When Ge diffusion via vacancies in Ru2Al3 [I4/mmm, tetragonal] (on Al's site, paired with a vacancy of Al) is calculated with r2SCAN (remark: this method missed its lab check; an upper bound), the Ea for diffusion at constant cv is 0.85 eV.
We ran HSE06 on an oxygen–indium divacancy in bixbyite In2O3 (on the In site with 6 O neighbours at a mean 2.19 Å, net spin 1 μB at charge 0 and 0 μB at charge -1) (remark: one charge is never the lowest (negative U); such barriers missed their lab check, and real ones can be far lower) and found that its classical electron capture barrier at charge 0 from the configuration coordinate diagram is 0.00 eV and its Marcus-theory energy barrier to electron capture, initial charge 0 is 0.00 eV.
We ran DD-PBE0 on HSE06 geometries on an interstitial N atom in InGaZnO4 [P2/m, monoclinic] (Ga and Zn ordered in rows, charge 0, spin 1/2, about Cs symmetry, nucleus: Zn with 4 O at 1.96 to 1.99 Å, 3.22 Å from the atom with the most spin, mean of 2 alike) and found that its CQ(⁶⁷Zn) is 9.90 MHz and its spin density integrated over the atom's Voronoi cell is 0.001 electrons.
When an interstitial Si atom in B3 AlSb (charge +2) is calculated with r2SCAN, the Si–Al interatomic distance (4 closest Al neighbours) is 2.79 Å, the radial force constant kr between Si and each of its 4 nearest Al neighbours is 1.8 eV/Å², the Si–Sb interatomic distance (6 closest Sb neighbours) is 3.11 Å and the radial force constant kr between Si and each of its 6 nearest Sb neighbours is 0.6 eV/Å².
We ran HSE06 on interstitial H near the interfaces of the Hf0.5Zr0.5O2/SiO2/Si(001) structure (0.7 Å into the amorphous SiO2 from interface 1, the upper (001) face of Si against SiO2, bonded to 2 Si at charge +1, bonded to 1 Si at charge -1) (remark: one site in one model; a metastable level; its rebonding leaves an atom further out short of a bond; not converged with the cell's size; its depth differs with its charge; this method missed its lab check) and found that its 0/-1 CTL with respect to the VBM of Si is 0.69 eV, its EC − Et (0/-1, Si) is 0.43 eV, its (0/-1) charge transition level above the a-SiO2 VBM is 4.61 eV, its EC − Et (0/-1, a-SiO2) is 2.87 eV, its (0/-1) charge transition level above the a-Hf0.5Zr0.5O2 VBM is 3.80 eV and its EC − Et (0/-1, a-Hf0.5Zr0.5O2) is 1.51 eV.
We ran DD-RSH-CAM on La on Sn's site in Zn2SnO4 [P4122] (remark: less sure for a partly filled d or f shell; a charge may not be stable; the host's gap may be too wide; this method missed its lab check) and found that its acceptor ionization energy (−/0) is 2.02 eV and its charge-state transition level (−/0) under the CBM is 2.76 eV.
When an O vacancy near the interface of SiO2-on-Si(001) (structure model 2) (1.4 Å into the amorphous SiO2 from interface 1) is calculated with r2SCAN (remark: one site in one model; shallow levels aren't counted), the charge state of lowest formation energy over the whole Si band gap is 0.00 e.
When the band of the O-H stretch of OH bonded to Hf (one mode per cell) at the reacting site after the step O-HfI3* + H2O → O-HfI2(OH)* + HI (earlier: HfI4 binds at O-H and loses I as HI) on α-cristobalite SiO2(101) surface with 4.9 single silanol groups per nm² (1.6 nm² cell) is calculated with rev-vdW-DF2 (remark: such values missed their lab check in r2SCAN+rVV10; the product may have lower forms), the band position (harmonic approximation) is 3690 1/cm.
When Mn replacing Si at the coincidence-lattice interface between Si-terminated CoSi2(111) and Ta-terminated TaN(0001) in the WC structure (most stable site, one solute atom per 0.86 nm², matched at 7:12 surface cells, rotated by 10.9°, TaN strained by -2.2% and -2.2%) is calculated with r2SCAN (remark: an idealized interface, with no sites tried inside the TaN), the closest Mn-Co separation at the solute atom is 2.38 Å, the closest Mn-Si separation at the solute atom is 2.57 Å, the q_Bader of the Mn solute is 0.70 e, the magnetic moment of the Mn solute (Hirshfeld) is 3.39 μB and the Voronoi volume of the Mn solute is 14.0 Å^3.
When gaseous SiMe2Br2 (name: dibromodimethylsilane) is calculated with G0W0@ωB97X-D3(BJ)//ωB97X-D3(BJ), the binding energy of occupied level 1, counted from the highest, with levels of like energy grouped is 10.5 eV, the binding energy of occupied level 2, counted from the highest, with levels of like energy grouped is 10.6 eV, the binding energy of occupied level 3, counted from the highest, with levels of like energy grouped is 10.9 eV, the binding energy of occupied level 4, counted from the highest, with levels of like energy grouped is 11.1 eV, the binding energy of occupied level 5, counted from the highest, with levels of like energy grouped is 12.5 eV and the binding energy of occupied level 6, counted from the highest, with levels of like energy grouped is 12.6 eV.
We ran r2SCAN+rVV10 on the reaction O-H* + SiH2Cl2 → O-SiH2Cl* + HCl (first ligand exchange) on hydroxylated β-Ga2O3(010), with 5.8 terminal OH and 5.8 bridging OH per nm² (1.37 nm² cell) (remark: this method missed its lab check on barriers; a higher saddle may lie on the way; a lower path may exist; other bonds change too) and found that its activation barrier from an intermediate is 1.17 eV, its ΔE‡ relative to separated reactants is -0.19 eV, its Ea,rev from an intermediate is 1.53 eV and its largest energy rise from any state to any later state along the reaction coordinate, including product desorption is 1.51 eV.
We ran HSE06 on an N dangling bond (backed by two Si and one Ga) with added F near the interface of Si3N4 on the polar faces of GaN (1.1 Å into the amorphous Si3N4 from interface 1, the Ga face, (0001), of GaN against Si3N4) (remark: one site in one model; this method missed its lab check) and found that its isotropic 14N hyperfine parameter at the most spin-polarized atom in charge state +1 is 28.9 MHz.
We ran PBEsol on r2SCAN geometries on an excess Rh atom in non-crystalline Si4O5N2 (mean over cells' lowest sites) (remark: not checked against measurements; a learned potential made the glass; this method may prefer other sites; inside a band) and found that its charge-state transition level (+/2+) referenced to the VBM is -0.12 eV.
We ran optB86b-vdW on r2SCAN geometries on Ru substituting for Si in TiSi2 [Cmcm, orthorhombic] (the lowest of the inequivalent sites, rich limits set by the pure elements or spontaneous vacancies, ignoring other compounds) (remark: not checked against measurements) and found that its heat of solution of bulk ruthenium at the Ti-rich limit is -0.75 eV and its heat of solution of bulk ruthenium at the Si-rich limit is 0.10 eV.
We ran HSE06 on Sr substituting for Zr in m-ZrO2 (charge -1, spin 1/2, about C1 symmetry, nucleus: Zr with 7 O at 2.05 to 2.25 Å, 3.14 Å from the atom with the most spin) (remark: this charge is never the stable one; the isotropic part lacks core polarization) and found that its Zr-91 spin-dipolar hyperfine constant A_dip (A∥ = A_iso + 2A_dip) is 0.14 MHz.
When an N atom (bonded to 2 C and Al, and to Ir of the surface; one of 2 alike) of intact adsorbed Al(NMe2)3 on clean Ir(111) surface (coverage 0.98 per nm²) is calculated with RPBE ΔSCF on r2SCAN+rVV10 geometries (remark: not checked against measurements), the core-level N 1s binding-energy shift (relative to N bonded to 2 C and Al in gaseous Al(NMe2)3, after adding the adsorbate-free surface's work function) is 0.32 eV.
We ran optB88-vdW on rev-vdW-DF2 geometries on an ordered monolayer of the thiol C7H8S (R-SH → RS* + ½ H2, R = benzyl) on bare Cu(100) surface (4.51 molecules per nm², 2 per cell) (remark: not checked against measurements; without the metal adatoms that real thiolates bind) and found that its energy change per molecule on reaction of the gas with the uncoated surface (negative if energy is released) is -1.93 eV.
When gaseous Ir(acac)(C2H4) (name: (acetylacetonato)(ethylene)iridium) is calculated with binary-encounter-Bethe (BEB) theory on G0W0 levels//ωB97X-D3(BJ) (remark: not checked against measurements), the total electron-impact ionization cross section at 8 eV is 0.405 Å², the total electron-impact ionization cross section at 10 eV is 1.89 Å², the total electron-impact ionization cross section at 12 eV is 3.76 Å², the total electron-impact ionization cross section at 15 eV is 7.06 Å², the total electron-impact ionization cross section at 20 eV is 13.5 Å² and the total electron-impact ionization cross section at 30 eV is 22.4 Å².
When GaN, layered hexagonal, buckling suppressed by constraint, cation-site dopants Zn (6.25%) and W (2.08%) (stress-free, one quasi-random Ga44Zn3WN48 cell) is calculated with LDA (remark: not checked against measurements), the relative energy (wurtzite phase = 0) is 424.3 meV per formula unit.
When an O atom (bonded to C, and to Hf of the surface) of intact adsorbed COS on hydroxylated monoclinic HfO2(-111) surface (2.3 terminal OH/nm², 2.3 bridging OH/nm²) (coverage 0.76 per nm²) is calculated with PBEsol ΔSCF on r2SCAN+rVV10 geometries (remark: not checked against measurements; at best metastable, as a reacted form is lower), the O 1s XPS chemical shift referenced to the O atom bonded to C in the free COS molecule is -3.40 eV.
We ran r2SCAN on HSE06 geometries on a defect pair of P substituting for Si and Hf substituting for Si in beta-Si3N4 (charge 0, spin 1/2, about C1 symmetry, nucleus: Si with 4 N at 1.72 to 1.78 Å, 2.88 Å from the atom with the most spin) (remark: this charge is never the stable one; the isotropic part lacks core polarization) and found that its ²⁹Si Fermi contact term is -14.9 MHz and its ²⁹Si dipolar hyperfine coupling T (A∥ = a_iso + 2T) is -10.8 MHz.
When an isolated O atom on the clean (10-10) surface of wurtzite-phase ZnO is calculated with transition-state theory on r2SCAN+rVV10 (remark: this method missed its lab check on barriers; the search for paths was incomplete; assumes that the spin changes freely along the path), the adatom hop rate per path along the second-easiest diffusion direction at 25 °C is 99 s⁻¹, the adatom hop rate per path along the second-easiest diffusion direction at 100 °C is 21000 s⁻¹, the adatom hop rate per path along the second-easiest diffusion direction at 250 °C is 1e+07 s⁻¹ and the adatom hop rate per path along the second-easiest diffusion direction at 400 °C is 3.1e+08 s⁻¹.
We ran PBEsol on W in place of Al at the RuAl(110) / TiN(111) (Ti-terminated) coincidence interface (one solute atom per 1.64 nm², matched at 13:21 surface cells, rotated by 11.3°, TiN strained by 1.7% and -1.2%) (remark: the same calculation in r2SCAN missed its lab check; an idealized interface, with no sites tried inside the TiN; the conductor would break within itself first) and found that its Rice-Wang change in cleavage work per impurity atom (negative when embrittling), impurity left on the RuAl side of the cleaved interface is -0.20 eV.
When In on Ga's site next to interstitial Li in wurtzite GaN [P63mc] (charge +1, atom: Li with 3 N at 1.89 to 1.95 Å and 6 Ga at 2.29 to 2.43 Å, part of the defect) is calculated with r2SCAN ΔSCF (remark: such values missed their lab check, which had only other elements), the Li 1s binding energy minus that of lithium substituting for gallium in charge state -2 is 3.75 eV, the initial-state contribution to the Li 1s core-level shift relative to substitutional Li on the Ga site in charge state -2 is 4.23 eV and the Li 1s XPS shift due to final-state effects (referenced to lithium substituting for gallium in the -2 charge state) is -0.48 eV.